Computed values

hexagonal WO3 (space group P6/mmm, no. 191), Ag_W, sublattice concentration 1/6 | DFT-r2SCAN (remark: doubtful: the moment doesn't fit the electron count, so bands are partly filled on this k-mesh) | net spin magnetization integrated over the cell: 1.222 μB | max. atomic spin moment ms: 0.117 μB
In2GaAlPAs3 (space group Fmm2, no. 42) | DFT-r2SCAN | calculated density: 4.872 g cm⁻³ | mean nearest-neighbour distance: 2.481 Å | a-axis lattice constant: 8.246 Å | unit cell dimension b: 8.259 Å | lattice parameter c: 23.30 Å | mean separation ⟨d⟩ between indium and its 4 closest neighbors: 2.611 Å
NaTl2BiI6 (space group R3, no. 146), Pb_Tl (site 1 of 2), 25% Pb doping | rSCAN | calculated largest eigenvalue gap in the neighborhood of the Fermi level: 1.444 eV | calculated energy gap between occupied and unoccupied states: 0.733 eV
Ti2TaAl3 (space group Cmmm, no. 65), (010)-oriented surface, film thickness 17.8 Å | DFT (LDA) (remark: doubtful: it includes the strain energy of another functional's geometry) | E_surf: 1.84 J/m2
BaPdGeSi2 (space group I4mm, no. 107), (100)-oriented surface, film thickness 8.8 Å | DFT-PBEsol (remark: doubtful) | DOS within ~0.2 eV of EF: 0.393 states/eV per atom
InPO4 (space group I-4) | DFT-HSE06 (remark: doubtful: it includes the strain energy of another functional's geometry) | formation energy from the elements: -2.12 eV atom⁻¹
TiNb2Ru3 (space group P4/mmm, no. 123), (110)-oriented surface, film thickness 10.7 Å | DFT-HSE06 | calculated bandgap: 0.00 eV
VNb2TaC4 (space group R-3m, no. 166), N_C (next to 3 Nb and 3 Ta), sublattice concentration 1/16 | DFT-r2SCAN | DOS within ~0.4 eV of EF: 0.386 states/eV per atom
VPt2SSe5 (space group Cm, no. 8) | DFT (LDA) | DOS within ~0.2 eV of EF: 0.326 states/eV per atom | near-EF spin polarization: 79.02 % | max. atomic spin moment ms: 1.153 μB
Fe2Co2PtNi (space group P-3m1, no. 164), (10-10)-oriented surface, film thickness 14.0 Å | HSEsol | DOS within ~0.2 eV of EF: 0.215 states/eV per atom | near-EF spin polarization: 8.79 % | max. atomic spin moment ms: 3.442 μB
Mg2SeI2 (space group P-3m1, no. 164) | DFT (LDA) | directional harmonic mean hole mass ⟨1/mh*⟩⁻¹: 0.495 mₑ
Tl2MnSnCl6 (space group R-3, no. 148), (11-20)-oriented surface, film thickness 11.1 Å | SevenNet-0 (machine-learned potential) (remark: not the ground state) | E_surf: 0.06 J/m2
MgGaNO (space group Pca21, no. 29), (100)-oriented surface, film thickness 8.4 Å | HISS | electron affinity χ: 2.58 eV
KAg2SbSe4 (space group I-42m, no. 121) | DFT-r2SCAN | average volume per atom: 28.9 Å³ per atom
TiSn3S2Se6, nanosheet | AM05 | valence band maximum below the vacuum level: 5.97 eV
VNi (space group P4/nmm), Au substituting for Ni, 1 in 16 | DFT-r2SCAN | substitution energy E_sub: 0.70 eV
MgZn3S4 (space group Cm), Al substituting for Zn (site 1 of 3), 1 in 12 | r2SCAN+D4 | substitution energy E_sub: 1.39 eV
Cu3InO6 (space group Cmmm, no. 65) | DFT-r2SCAN | DOS within ~0.4 eV of EF: 0.194 states/eV per atom | near-EF spin polarization: -22.66 % | max. atomic spin moment ms: 0.969 μB
Zr3CN (space group R3m, no. 160), Hf_Zr (next to 3 N), sublattice concentration 1/21 | DFT-HSE06 (remark: doubtful: it includes the strain energy of another functional's geometry) | substitution energy E_sub: 0.01 eV
Ti3ZnC2 (space group P63/mmc, no. 194) | DFT-HSE06 | DOS within ~0.4 eV of EF: 0.301 states/eV per atom
A15 V3Pt (space group Pm-3n, no. 223), Sn_Pt, sublattice concentration 1/8 | PET-MAD-S 1.6 (machine-learned potential) | substitution energy E_sub: 1.52 eV
NaSO4 (space group P-1), (001) surface, 17.3 Å film | HISS | valence band maximum below the vacuum level: 9.42 eV
CaPb3O2Po2 (space group Imma) | DFT-PBEsol | average electron effective mass: 0.24 mₑ
W2MoSi5C8 (space group R3m, no. 160) | DFT-PBEsol | formation energy from the elements: 0.16 eV atom⁻¹
Pd9AgSn2 (space group P4/mmm, no. 123), C_i^0, 24-atom host supercell, chemical potentials taken from the elemental phases | optPBE-vdW (remark: doubtful: it includes the strain energy of another functional's geometry) | defect formation enthalpy ΔHf: 1.78 eV
SrPd2Bi2 (space group P-1), neutral Pd interstitial, 30-atom cell, from the pure elements | DFT-r2SCAN | defect formation enthalpy ΔHf: 0.02 eV
In3AlN4 (space group Pmn21, no. 31) | DFT (LDA) | calculated largest eigenvalue gap in the neighborhood of the Fermi level: 0.325 eV | calculated energy gap between occupied and unoccupied states: 0.325 eV
NiCu2 (space group P-3m1, no. 164), (10-10)-oriented surface, film thickness 10.8 Å | r2SCAN+rVV10 | E_surf: 2.42 J/m2
Ta3Ni (space group Pm-3n, no. 223), Fe_Ni, sublattice concentration 1/8 | DFT-PBEsol | DOS within ~0.4 eV of EF: 0.921 states/eV per atom
MgRuIrGe (space group F-43m, no. 216), V_Ge^0, 32-atom simulation cell | optB88-vdW | DOS within ~0.4 eV of EF: 0.699 states/eV per atom
SrPtGa (space group P-6m2, no. 187), (11-20)-oriented surface, film thickness 6.5 Å | DFT-PBEsol (remark: doubtful) | DOS within ~0.2 eV of EF: 0.599 states/eV per atom
Ba4Au2AsP (space group P2/m), Si substituting for P, 1 in 4 | AM05 (remark: doubtful: it includes the strain energy of another functional's geometry) | substitution energy E_sub: 2.58 eV